Calculations on a surface Zr atom (bonded to 6 O, and to Cl of the adsorbate; 1.1 Å below the adsorbate-free surface's top heavy atom) beside the adsorbed product of the step O-H* + HfCl4 → O-HfCl3* + HCl on hydroxylated (001) face of monoclinic-phase ZrO2 bearing 7.5 bridging OH groups per square nanometer (adsorption density 0.93 nm⁻²) with PBEsol ΔSCF on r2SCAN+rVV10 geometries (remark: its lab check passed, but had no case like this; the product may have lower forms; less sure for a transition metal in a compound) yield a Zr 3d5/2 chemical shift referenced to the substrate's own Zr 3d5/2 line of -0.05 eV.